reduced-density amorphous InGaZnO4 (ρ = 4.75 g cm⁻³), O atom (neighbours In at 2.07 Å (which has 5 O), In at 2.18 Å (4 O), In at 2.25 Å (5 O), In at 2.44 Å (6 O); 3.7 Å from the defect) at interstitial H (charge -1; as H on metal; nearest metals In at 1.7 Å, Zn at 3.2 Å, Ga at 3.4 Å, Ga at 3.7 Å and Zn at 3.8 Å) / r2SCAN (remark: such values missed their lab check; a learned potential made the glass; usually not the lowest form at this charge) / oxygen-17 quadrupolar coupling C_Q: -2.41 MHz / electric field gradient asymmetry parameter: 0.33